Simulation summary

crystal & space group & system & functional & remark & result & experimental value \\
\hline
Co3Ge & Pm-3m & - & TPSS & - & density of states within about 0.2 eV of the Fermi energy 1.428 states/eV per atom; mean carrier speed at the Fermi energy 1.576 10⁵ m/s; spin polarisation of the electronic states near the Fermi level -76.25 %; highest spin magnetic moment among all atomic sites 1.068 μ_B & - \\
ordered Mg$_{0.4}$Cd$_{0.6}$S$_{0.2}$Se$_{0.8}$ & Imm2 & - & DSH & - & calculated minimum direct energy gap 3.001 eV & - \\
ZrTi2GeO8 & I-4 & on the lattice of Hf2ZrGeO8 & SG4 & - & calculated band gap E$_g$ 2.21 eV & - \\
Sr$_8$Co$_3$Ru & Pm$\bar{3}$m & - & MACE-MPA-0 (machine-learned potential) & without LO-TO splitting & maximum zone-center phonon frequency (no LO-TO splitting) 115 cm⁻¹ & - \\
Co$_4$Zn & I4/m & external pressure of 4 GPa & DFT (LDA) & - & magnetic moment 1.12 Bohr magnetons per atom & - \\
ordered AgGaS$_{0.5}$Se$_{1.5}$ & C2 & - & DFT-HSE06 & - & calculated band gap E$_g$ 1.59 eV & - \\
NbPt$_2$ & I4/mmm & - & DFT (LDA) & - & density of states within about 0.2 eV of the Fermi energy 0.476 states/eV per atom; mean carrier speed at the Fermi energy 4.747 10⁵ m/s & - \\
infinite-layer CaCuO$_2$ & - & uniaxial strain ∥ [100]: -2% & SevenNet-0 (machine-learned potential) & - & volume 11.9 Å3/atom & - \\
ordered Hg$_{0.25}$Zn$_{0.75}$Se$_{0.5}$Te$_{0.5}$ & P3m1 & uniaxial strain ∥ [11$\bar{2}$0]: +3%, transverse dimensions constant & N12 & without LO-TO splitting & maximum zone-center phonon frequency (no LO-TO splitting) 212 cm⁻¹ & - \\
InTi$_2$Mo & P4/mmm & - & DFT-HSE06 & - & density of states within about 0.2 eV of the Fermi energy 0.445 states/eV per atom; mean carrier speed at the Fermi energy 4.312 10⁵ m/s & - \\
SiO2 & C2221 & +3.6% shear strain between [100] and [010] & optB88-vdW & - & E(ε) − E(0) 0.953 meV per atom; shear stress τ 0.537 GPa & - \\
Ag2Tl & Cm & - & WC & doubtful: it includes the strain energy of another functional's geometry & ΔE$_f$ 0.13 eV atom⁻¹ & - \\
B2NP & P-4m2 & - & DFT (LDA) & doubtful: it includes the strain energy of another functional's geometry & ΔE$_f$ -0.46 eV atom⁻¹ & - \\
Ir2NiAu2 & R-3m & - & PBEsol+SOC & - & magnetic moment 0.03 Bohr magnetons per atom & - \\
FeIr2Rh & I-4m2 & at 4 GPa & r²SCAN+rVV10 & - & volume 13.4 Å3/atom & - \\
ordered Ag$_2$ZrSe$_{1.5}$S$_{1.5}$ & Cm & - & PET-OMat-S+D3(BJ) (machine-learned potential) & - & volume 21.3 Å3/atom & - \\
La$_4$SeO$_3$ & Pm$\bar{3}$m & - & DFT-PBEsol & - & calculated density 7.147 g/cm^3; mean nearest-neighbor separation 2.706 Å; unit cell dimension a 5.413 Å; Se–neighbour distance averaged over the 6 closest atoms 2.706 Å; O–neighbour distance averaged over the 6 closest atoms 2.706 Å & - \\
ZnAg & R$\bar{3}$m & - & HISS & - & calculated band gap E$_g$ 0.00 eV & ZnAg (phase not stated): band gap 0 eV (metallic, no gap) \\
ordered In$_{0.2}$Ga$_{0.6}$Al$_{0.2}$As$_{0.4}$Sb$_{0.6}$ & Cm & - & MACE-MPA-0+D3(BJ) (machine-learned potential) & - & modulus of rigidity (Hill average) 24.71 GPa; VRH-averaged elastic modulus E 64.65 GPa; highest Γ-point phonon frequency of the simulation cell 317.8 cm⁻¹; mixing energy relative to Ga$_4$AlAs$_2$Sb$_3$ and In$_4$AlAs$_2$Sb$_3$ in the Cm structure 10.41 meV per atom; ν (Hill average) 0.308; Vickers hardness (empirical model) 3.731 GPa & - \\
L12 Mn$_3$Ge & Pm$\bar{3}$m & uniaxial strain ∥ [001]: +2.4% & SCAN+rVV10 & - & volume 13.0 Å3/atom & - \\
ordered Ga$_{0.4}$Al$_{0.6}$P$_{0.4}$Sb$_{0.6}$ & R3m & - & r²SCAN+SOC & - & calculated minimum direct energy gap 0.556 eV & - \\
VPd$_2$Au & P4/mmm & - & SevenNet-l3i5 (machine-learned potential) & - & ΔE$_f$ -0.25 eV atom⁻¹ & - \\
ordered Rb$_{0.75}$K$_{0.25}$I & Cmmm & - & r²SCANh & - & calculated band gap E$_g$ 5.00 eV & - \\
La$_2$AsS & P4/mmm & - & SevenNet-0 (machine-learned potential) & - & lowest zone-centre optic mode frequency (negative when imaginary) 61.84 cm⁻¹ & - \\
TiWCu$_2$Ge$_4$ & P4mm & - & DFT-PBEsol & - & bulk modulus 153 GPa & - \\
MgCu$_2$SiSeTe$_3$ & Cm & - & DFT-HSE06 & - & calculated density 5.026 g/cm^3; mean nearest-neighbor separation 2.468 Å; unit cell dimension a 8.528 Å; cell length b 8.567 Å; unit-cell edge length c 7.151 Å; β angle of the conventional unit cell 125.8 deg & - \\
ordered CsCl$_{0.5}$Br$_{0.5}$ & P4/mmm & - & DFT-r2SCAN & - & calculated band gap E$_g$ 5.08 eV & - \\
YTi$_2$Ir$_2$ & Fmmm & - & DFT-PBEsol & - & calculated band gap E$_g$ 0.00 eV & - \\
PbGe$_3$Se$_2$Te$_2$ & Cm & - & AM05 & - & calculated band gap E$_g$ 0.40 eV & - \\
CaPdAl$_6$ & P4/mmm & -2.4% biaxial strain parallel to (001), zero out-of-plane strain & HISS & without LO-TO splitting & maximum zone-center phonon frequency (no LO-TO splitting) 444 cm⁻¹ & - \\
CaScCu$_2$Pb$_2$ & P$\bar{3}$m1 & +1% (0001) biaxial strain & vdW-DF3-opt2 & doubtful & E(ε) − E(0) 1.718 meV per atom & - \\
LiCuH & P4/mmm & - & PET-OMat-S (machine-learned potential) & doubtful: it relaxed to a cell whose proportions differ from the given one's by over 8%; without LO-TO splitting & maximum zone-center phonon frequency (no LO-TO splitting) 790 cm⁻¹ & - \\